Calculated properties

vdW-DF2 gives O substituting for S (2-fold site) in PdGeS2Se [C2/m] (1 in 12) (remark: doubtful: it includes the strain energy of another functional's geometry) a substitution energy of -1.33 eV.
vdW-DF-C09 predicts that a Pb-on-Ge substitution in post-perovskite magnesium metagermanate (1 in 6) (remark: doubtful: it includes the strain energy of another functional's geometry) has a substitution energy of 3.66 eV.
HSE06 gives a Sc-on-Y substitution in LaYSeS [R3m] (1 in 7) a substitution energy of 0.60 eV.
vdW-DF2 gives a Be-on-Zn substitution in LiNbO3-type zinc metatitanate [R3c] (1 in 8) (remark: doubtful: it includes the strain energy of another functional's geometry) a substitution energy of -2.11 eV.
HSE06 predicts that Ag substituting for Zn in Sr4Zn2AlSi5 [P-6m2] (1 in 6) (remark: doubtful: the cells may differ in a second way, such as a distortion that only some of them made, so their differences needn't come from the stated change) has a substitution energy of 0.35 eV.
PET-OMat-S (machine-learned potential) predicts that a Sb-on-vanadium substitution in L12 VRh₃ (1 in 8) has a substitution energy of 0.48 eV.
r²SCAN+SOC gives Hg substituting for Cu in MgCu2GeTe4 [I-42m] (1 in 10) (remark: doubtful: it includes the strain energy of another functional's geometry) a substitution energy of 0.38 eV.
HSE06 predicts that a Se-on-As substitution (site 7 of 7) in InGa₅AlAs₇ [Cm] (1 in 21) (remark: doubtful: it includes the strain energy of another functional's geometry) has a substitution energy of 0.83 eV.
PBEsol predicts that Sn substituting for Bi in Cu4BiP10 [R3m] (1 in 4) has a substitution energy of -0.69 eV.
r²SCAN+D3(BJ)-ATM predicts that Sn substituting for Al in AgCd2AlS4 [I-42m] (1 in 4) has a substitution energy of 3.10 eV.
PBEsol gives Cd substituting for Cu in CuCrO2 [Cmcm] (1 in 8) a substitution energy of 0.83 eV.
r2SCAN predicts that an As-on-Te substitution in stannite-type Cu₂ZnSiTe₄ (1 in 16) (remark: doubtful) has a substitution energy of 0.49 eV.
r2SCAN predicts that Li substituting for Zn in Sc2Rh4ZnSn [R-3m] (1 in 4) has a substitution energy of 0.75 eV.
N12 gives a Zn-on-In substitution in Pd₅In₂Ge [Pbam] (1 in 8) (remark: doubtful: it includes the strain energy of another functional's geometry) a substitution energy of 0.10 eV.
optPBE-vdW gives As substituting for P in AgCuPS4 [I-4] (1 in 5) (remark: doubtful: it includes the strain energy of another functional's geometry) a substitution energy of 1.02 eV.
HSE06 predicts that a W-on-Mo substitution in Nb₄MoSi₃ [C2/c] (1 in 4) (remark: doubtful: it includes the strain energy of another functional's geometry) has a substitution energy of 0.26 eV.
HSE06 predicts that a K-on-Ca substitution in titanite-type CaGe₂O₅ [C2/c] (1 in 4) has a substitution energy of 5.52 eV.
HSE06 predicts that a vanadium-on-Cu substitution in T′-lanthanum cuprate [I4/mmm] (1 in 5) (remark: doubtful: it includes the strain energy of another functional's geometry) has a substitution energy of -4.69 eV.
PET-OMat-S (machine-learned potential) gives a Pt-on-Ni substitution in Y₂NiZn [Fm-3m] (1 in 8) a substitution energy of -1.77 eV.
rev-vdW-DF2 predicts that a Zn-on-Ag substitution in Ag₂HgSe₂ [P-1] (1 in 14) (remark: doubtful: it includes the strain energy of another functional's geometry) has a substitution energy of 0.04 eV.
LDA predicts that a Ge-on-Ga substitution (site 1 of 2) in GaAl₃As₄ [Cm] (1 in 4) (remark: doubtful: it includes the strain energy of another functional's geometry) has a substitution energy of 1.35 eV.
r2SCAN predicts that a Sb-on-Ta substitution in TaPd₂ [Immm] (1 in 9) has a substitution energy of 0.80 eV.
PBEsol gives a Si-on-C substitution (site 3 of 3) in Cu₂C₃S₃ [P-1] (1 in 12) a substitution energy of 1.03 eV.
PBEsol predicts that Mo substituting for Au in Au3Cu [Pm-3m] (1 in 24) has a substitution energy of 1.55 eV.
HSE06 gives a Co-on-Cu substitution in La₂Cu₂O₅ [Pbam] (1 in 8) (remark: doubtful: it includes the strain energy of another functional's geometry) a substitution energy of -5.94 eV.
HSE06 gives a F-on-O substitution in BaVO₂H [Pmmm] (1 in 12) (remark: doubtful: it includes the strain energy of another functional's geometry) a substitution energy of -0.34 eV.
LDA predicts that a Mg-on-Ti substitution in MnTiVSe₄ [P1] (1 in 4) (remark: doubtful: it includes the strain energy of another functional's geometry) has a substitution energy of 1.12 eV.
SevenNet-l3i5 (machine-learned potential) predicts that an Al-on-Ga substitution (site 2 of 2) in VGa₃ [I4/mmm] (1 in 27) has a substitution energy of -0.44 eV.
rMS-RPBEl predicts that As substituting for Si in Ti3FeAl3Si2 [P31m] (1 in 6) (remark: doubtful: it includes the strain energy of another functional's geometry) has a substitution energy of -0.07 eV.
HSE06 predicts that a Pb-on-Tl substitution in Li₂Tl [Cmcm] (1 in 12) (remark: doubtful: it includes the strain energy of another functional's geometry) has a substitution energy of -0.35 eV.
HSE06 gives a Pb-on-Sb substitution (site 1 of 2) in Sc₈SnSb₅ [I-4] (1 in 10) a substitution energy of 1.05 eV.
r²SCAN+D3(BJ)-ATM predicts that Ag substituting for Cd in H2CdO2 [Cm] (1 in 6) (remark: doubtful: it includes the strain energy of another functional's geometry) has a substitution energy of 2.98 eV.